DFT results

Task: estimate the PBEsol ΔSCF on r²SCAN+rVV10 geometries result for a surface Si atom (bonded to F and 3 Si, and to N of the adsorbate; 1.2 Å below the adsorbate-free surface's top heavy atom) beside intact adsorbed pyridine on fluorine-passivated Si(100)-2×1 surface with a single F on every dimer atom (coverage 0.85 per nm²) (remark: at best metastable, as a reacted form is lower).
Answer: core-level Si 2p3/2 binding energy (from the vacuum level of the adsorbate-free surface, calibrated to one measured line) 106.94 eV and core-level Si 2p3/2 binding-energy shift (relative to the substrate's own line) 1.31 eV